Compound, Space group, Case, Functional, Remark, Electronic density of states near the Fermi level (within about 0.2 eV) [states/eV per atom]
Hf2Zr2Nb3N7 (100), "C2/m, no. 12", t_film = 9.9 Å, optB88-vdW, doubtful, 0.456